Computed values

Within r2SCAN, NiCoP [P4/nmm, no. 129] (-3% equibiaxial strain in (100)) is found to have a V/N of 10 Å³/atom. Within MACE-MPA-0 (machine-learned potential), Sn2BiKO6 [R3, no. 146] is found to have a V/N of 14 Å³/atom.